First-principles data

α-cristobalite SiO2(101) with 4.9 Cl per nm² and adsorbed HfCl4, coverage 0.61 per nm², intact; rev-vdW-DF2//r2SCAN+rVV10 (remark: not checked against measurements); adsorption energy, defined as E(adsorbate/surface) − E(surface) − E(free adsorbate) -0.29 eV